Simulation summary

PBEsol+D3(BJ) run on Cd3MgSe3Te (P3m1) finished: heat of formation = -0.55 eV per atom
SCAN run on niobium platinum silicide NbPtSi₂ (Pmmm) (remark: doubtful: it includes the strain energy of another functional's geometry) finished: heat of formation = -0.52 eV per atom
LAK run on YPtAl (P-62m) (remark: doubtful: it includes the strain energy of another functional's geometry) finished: heat of formation = -1.21 eV per atom
PBE run on yttrium gallium nitride YGa₂N₃ (P2₁/m) finished: heat of formation = -0.60 eV per atom
PBE+U run on barium cobalt chromium fluoride BaCoCrF₇ (C2/c) finished: heat of formation = -3.19 eV per atom
PBEsol run on calcium cadmium zinc oxide Ca₂CdZnO₄ (Pmm2) finished: heat of formation = -2.10 eV per atom
PBEsol run on hafnium titanium silicide HfTi₃Si₈ (Amm2) finished: heat of formation = -0.66 eV per atom
PBE+D3(BJ) run on Sn₂Ti₂S₇Se (P3m1) finished: heat of formation = -0.90 eV per atom
rev-vdW-DF2 run on ZrPd₄Te₅Se₅ (P3m1) finished: heat of formation = -0.41 eV per atom
PBE+D3 run on La₅N₄P (C2/m) finished: heat of formation = -1.34 eV per atom
PET-OMat-S (machine-learned potential) run on PtSSe (Cm), Cm ordered phase (remark: doubtful: it includes the strain energy of another functional's geometry) finished: heat of formation = -0.35 eV per atom
MACE-MPA-0 (machine-learned potential) run on lead titanium tin oxide Pb₂TiSnO₆ (Amm2) finished: heat of formation = -2.00 eV per atom